Calculated properties

- AlZnLi2 [F-43m]: r2SCAN meta-GGA phonon-limited resistivity at 300 K along the most conductive direction (r2SCAN) 6.16 uOhm cm, r2SCAN electrical resistivity anisotropy ratio (max/min) 1, ρ_ph(77 K) from Ziman's formula with r2SCAN 0.66 uOhm cm, temperature coefficient of resistivity (TCR) due to electron-phonon scattering at 300 K, calculated with r2SCAN 0.40 % per K, τ_Drude (300 K, r2SCAN) 15.2 fs, r2SCAN plasma frequency 7.23 eV
- TaNa7As4 [Pmn21]: r2SCAN+rVV10 D_calc 3.79 g/cc, formation energy ΔE_cp relative to the most competing phases -64 meV/atom, cohesive energy E_c 3.00 eV per atom
- OsLiO2Cl2 [I-4m2]: r2SCAN meta-GGA (remark: the magnetic order is undecided) largest atom-resolved magnetic moment 0.05 μB, J_s 0.02 T, magnitude of the spin polarisation of the Fermi-level density of states 1 %, E(lowest non-FM order) − E(FM) 0.0 meV per magnetic atom
- CdLiSb [P63mc]: r2SCAN+rVV10 formation energy per atom -0.41 eV per atom
- NiCs3Ge4 [Pmmn]: r2SCAN+rVV10 volume per atom 33.8 Å³ per atom
- Ag4CuI4Br [P21]: r2SCAN+rVV10 max. Brillouin FOM (n⁷p²/ρv) 701.6 10⁻⁹ m² s/kg, pressure coefficient of the mean refractive index 19.31 10⁻³ per GPa, maximum stress-optic constant C 128.3 per TPa, maximum acousto-optical figure of merit n⁶p²/(ρv³) for longitudinal sound waves 45.86 10⁻¹⁵ s³/kg
- ThCN [C2/m]: r2SCAN+rVV10 magnetic moment 0.00 μB/atom
- HgAgLiI4 [I-4]: DD-r2SCANH with spin-orbit coupling DD-r²SCANH direct–fundamental gap difference E_g,dir − E_g 0.00 eV
- ZnAlSbS [R3m]: r2SCAN+rVV10 volume per atom 24.4 Å³ per atom
- NaLiMg2Cl6 [R3]: r2SCAN, an upper bound potential well depth ΔE of the polar state 27.3 meV/atom, energy barrier for polarization reversal 27.3 meV/atom
- SnLi [P2/m]: r2SCAN meta-GGA solar-weighted absorptance of a planar surface 25 %, Q_LSP (−ε′/ε″) at 555 nm 0.74, reflectance R at λ = 555 nm 75 %, daylight transmittance at a film thickness of 10 nm 21 %, reflectivity difference ΔR between polarisations at λ = 555 nm 25 points, ratio of the second-largest to the largest principal plasma energy 0.84
- YI [P63/mmc]: a learned potential, which relaxed it where DFT didn't V (MLIP-relaxed) 28.08 Å³ per atom, formation energy E_f from a purely MLIP-based relaxation -0.925 eV per atom, energy relative to competing phases after MLIP-only relaxation 175 meV/atom
- Li2TeCl6 [P-31m]: HSE06 hybrid DFT computed VBM–CBM gap 3.43 eV
- SnZnLu [P63/mmc]: r2SCAN meta-GGA magnetic moment 0.00 μB/atom
- NbO4Cl [C2]: r2SCAN+rVV10 D_calc 3.62 g/cc, formation energy ΔE_cp relative to the most competing phases 231 meV/atom, cohesive energy E_c 4.78 eV per atom
- Sn2SF2 [C2/m]: rev-vdW-DF2 computed VBM–CBM gap 1.43 eV
- ordered Zr0.5Ti0.5B [Amm2]: r2SCAN meta-GGA D_calc 5.50 g/cc, formation energy ΔE_cp relative to the most competing phases 80 meV/atom, cohesive energy E_c 6.45 eV per atom, DOS at E_F 0.60 per eV per atom
- NiYbGeF [P4/nmm]: r2SCAN meta-GGA D_calc 8.71 g/cc, cohesive energy E_c 4.73 eV per atom, DOS at E_F 0.50 per eV per atom
- rhombohedral lanthanum oxyfluoride: r2SCAN meta-GGA static k value 11.6
- NiZnLa2O6 [R-3]: HSE06 hybrid DFT computed VBM–CBM gap 2.15 eV
- ZnBePt [Cmcm]: r2SCAN meta-GGA formation energy ΔE_cp relative to the most competing phases 55 meV/atom, DOS at E_F 0.22 per eV per atom
- CdZn2O3 [Cmc21]: r2SCAN meta-GGA computed E_g^dir 0.68 eV
- ZnBe2Cl6 [Ccce]: r2SCAN+rVV10 static k value 5.0
- Sr8H8I5Br3 [P4mm]: HSE06 hybrid DFT computed E_g^dir 4.21 eV